{"compound": "Rh10ZnCd", "space_group": "I4/mmm", "method": "HSE06", "average DOS within approximately ±0.4 eV of the Fermi level [states/eV per atom]": 0.806, "formation energy referenced to the P4/mmm phases of Rh₅Zn and Rh₅Cd [meV/atom]": 9.179}
{"compound": "monoclinic RbKSb₂S₄", "space_group": "C2", "system": "(001) plane strained biaxially by +0.8%", "method": "r2SCAN+SOC", "strain-induced change in total energy [meV/atom]": 0.389, "mean in-plane stress σ∥ (positive = tensile) [GPa]": 0.244}